Calculated properties

The (110) facet of Sc8C2N3 (C2/m, #12) (t_film = 5.5 Å) was studied in HSE06, where its DOS within ~0.2 eV of E_F equals 0.579 states/eV per atom.
Within r2SCAN+rVV10, C_N (3-fold site) in ditungsten trinitride (W2N3) (P6_3/mmc, #194) (1 of 24 replaced) is found to have a substitution energy of 2.39 eV.
Within SOGGA, CoAgAl3 (P3m1, #156) is found to have a DOS within ~0.4 eV of E_F of 0.315 states/eV per atom.
Nb4NiInC2 (P-6m2, #187) was studied in MACE-MPA-0 (machine-learned potential), where its formation energy equals -0.37 eV/atom.